Simulation summary

| Formula | Method | Remark | Result |
|---|---|---|---|
| gas-phase reaction [BMe2(SH)]2 → 2 BMe2(SH) | ωB97M(2)//PBE0-D3(BJ) | not checked against measurements | ΔH_diss at 298 K 18.0 kJ mol⁻¹ |
| gas-phase reaction [CuBr]2 → 2 CuBr | PBE0-D3(BJ) | not checked against measurements | ΔH_diss at 298 K 217.2 kJ mol⁻¹; reaction entropy at 298 K and 1 bar 142 J/(mol K) |
| gas-phase reaction [Zr(NHMe)4]2 → 2 Zr(NHMe)4 | r²SCAN-D4//PBE0-D3(BJ) | not checked against measurements | ΔH_diss at 298 K 146.4 kJ mol⁻¹ |
| gas-phase reaction [ZnHI]2 → 2 ZnHI | PBE0-D3(BJ) | not checked against measurements | ΔH_diss at 298 K 67.9 kJ mol⁻¹; reaction entropy at 298 K and 1 bar 133 J/(mol K) |
| gas-phase reaction [Li(OtBu)]2 → 2 Li(OtBu) | ωB97M(2)//PBE0-D3(BJ) | not checked against measurements | ΔH_diss at 298 K 235.8 kJ mol⁻¹ |
| gas-phase reaction Ti2Br8 → 2 TiBr4 | rev-vdW-DF2//PBE0-D3(BJ) | not checked against measurements | heat of dissociation at 298 K 7.1 kJ mol⁻¹ |
| gas-phase reaction [Hf(NEtMe)4]2 → 2 Hf(NEtMe)4 | r²SCAN-D4//PBE0-D3(BJ) | not checked against measurements | ΔH_diss at 298 K 41.5 kJ mol⁻¹ |
| the gas-phase reaction [ScEt3]2 → 2 ScEt3 | r²SCAN-D4//PBE0-D3(BJ) | not checked against measurements | ΔH_diss at 298 K 181.5 kJ mol⁻¹ |
| gas-phase reaction [GaMe2(OMe)]2 → 2 GaMe2(OMe) | r²SCAN-D4//PBE0-D3(BJ) | not checked against measurements | ΔH_diss at 298 K 185.0 kJ mol⁻¹ |
| gas-phase reaction [LaH3]2 → 2 LaH3 | r²SCAN-D4//PBE0-D3(BJ) | not checked against measurements | ΔH_diss at 298 K 310.2 kJ mol⁻¹ |
| gas-phase reaction [SnCl4]2 → 2 SnCl4 | PBE0-D3(BJ) | the dimer is a loose pair | ΔH_diss at 298 K 14.7 kJ mol⁻¹; reaction entropy at 298 K and 1 bar 134 J/(mol K) |
| gas-phase reaction [V(OH)4]2 → 2 V(OH)4 | ωB97M(2)//PBE0-D3(BJ) | not checked against measurements; a ground state's spin is unsure | ΔH_diss at 298 K 100.6 kJ mol⁻¹ |
| the gas-phase reaction [BiF3]2 → 2 BiF3 | PBE0-D3(BJ) | not checked against measurements | ΔH_diss at 298 K 70.6 kJ mol⁻¹; reaction entropy at 298 K and 1 bar 153 J/(mol K) |
| the gas-phase reaction [La(nPr)3]2 → 2 La(nPr)3 | ωB97M-V//PBE0-D3(BJ) | not checked against measurements | ΔH_diss at 298 K 188.6 kJ mol⁻¹; reaction Gibbs energy, ΔrG, at T = 298 K and p = 1 bar 131 kJ mol⁻¹; reaction Gibbs energy, ΔrG, at T = 500 K and p = 1 bar 91 kJ mol⁻¹; reaction Gibbs energy, ΔrG, at T = 700 K and p = 1 bar 52 kJ mol⁻¹ |
| the gas-phase reaction [TiF4]2 → 2 TiF4 | r²SCAN-D4//PBE0-D3(BJ) | not checked against measurements | ΔH_diss at 298 K 37.1 kJ mol⁻¹ |
| gas-phase reaction [MoEt4]2 → 2 MoEt4 | ωB97M-V//PBE0-D3(BJ) | not checked against measurements; spin-contaminated; a ground state's spin is unsure; the dimer is a loose pair | ΔH_diss at 298 K 20.9 kJ mol⁻¹; reaction Gibbs energy, ΔrG, at T = 298 K and p = 1 bar -35 kJ mol⁻¹; reaction Gibbs energy, ΔrG, at T = 500 K and p = 1 bar -76 kJ mol⁻¹; reaction Gibbs energy, ΔrG, at T = 700 K and p = 1 bar -116 kJ mol⁻¹ |